DFT results

| Crystal | Space group | Theory | Density [g cm⁻³] | Formation energy ΔEcp relative to the most competing phases [meV atom⁻¹] | E_coh [eV per atom] | DOS at the Fermi level [per eV per atom] |
|---|---|---|---|---|---|---|
| CrWN2 | Cmcm, orthorhombic | r2SCAN | 10.76 | 48 | 5.88 | 0.10 |